Calculations on Ni₃U₃Sb₄ (I4̄3d) with r²SCAN yield an electrons per atom (filled shells, U 6d) of 2.9, an electrons per atom (filled shells, U 5f) of 2.9, a band centre from the valence band top (filled shells, U 5f) of -0.76 eV, an electrons per atom (filled shells, Ni 3d) of 8.8, a band centre from the valence band top (filled shells, Ni 3d) of -2.03 eV and an electrons per atom (filled shells, Sb 5s) of 1.4.

Calculations on Ga₃Ni₄Zr (R3̄m) with r²SCAN yield an electrons per atom (filled shells, Zr 4d) of 3.1, a band centre from the Fermi level (filled shells, Zr 4d) of -2.39 eV, an electrons per atom (filled shells, Ni 3d) of 8.9, a band centre from the Fermi level (filled shells, Ni 3d) of -2.16 eV, an electrons per atom (filled shells, Ga 4s) of 1.2 and a band centre from the Fermi level (filled shells, Ga 4s) of -7.41 eV.